Simulation summary

melt-quenched amorphous InGaZnO₄ (quench rate 270 K/ps), O atom (bonded to 3 Ga; 2.92 Å from the defect) at an O vacancy (charge +2; the missing O was bonded to 1 In, 2 Ga and 1 Zn; nearest metals Ga at 2.1 Å, In at 2.2 Å, Ga at 2.3 Å, Zn at 2.4 Å and Ga at 3.6 Å) by r2SCAN meta-GGA (remark: such values missed their lab check; a learned potential made the glass) -> oxygen-17 quadrupolar coupling C_Q 6.02 MHz, quadrupolar asymmetry parameter ηQ 0.20